## AlPd₂ (space group C2/m)
PBEsol results
bulk modulus B0: 180 GPa

## In₅Pt₂Nb₄ (space group P2/m)
PET-MAD-S 1.6 (machine-learned potential) results
bulk modulus B0: 124 GPa

## HfBi₂BaO₆ (space group R3)
MACE-MPA-0+D3(BJ) (machine-learned potential) results
bulk modulus B0: 105 GPa

## Cr₄BC (space group P4/mbm)
PBEsol results
bulk modulus B0: 332 GPa

## Ni₂Ir₃Fe (space group Cmmm), at the lattice parameters of FeCo₃Ni₂
r2SCAN results
bulk modulus B0: 528 GPa

## Al₄ZnAs₄Te (space group R3m)
HSE06 results
bulk modulus B0: 69 GPa

## LuCuO2 (space group R-3m)
MACE-MPA-0 (machine-learned potential) results
bulk modulus B0: 130 GPa

## Cu₂Cs₃I (space group P4/mmm)
LDA results
bulk modulus B0: 17 GPa